Simulation summary

formula & case & method & remark & BE(Br 3d5/2) relative to the Fermi edge with single-line experimental calibration [eV] \\
\hline
pristine RuAl(110) & Br atom (in BrSi; bonded to Si) of reacted SiBr4 (split into BrSi (on Ru), 2 × Br (on Al and Ru) and Br (on Ru)), coverage 1.00 per nm² & RPBE ΔSCF on r2SCAN+rVV10 geometries & its lab check passed, but had no case like this; other products may be lower & 69.36 \\
Ru(0001), with a quarter layer of O in hcp hollows (2×2) & Br atom (in Br2Si; bonded to Si) of reacted SiBr4 (split into Br2Si (on O and Ru) and 2 × Br (on Ru)), coverage 0.99 per nm² & PBEsol ΔSCF on r2SCAN+rVV10 geometries & its lab check passed, but had no case like this; other products may be lower & 68.83 \\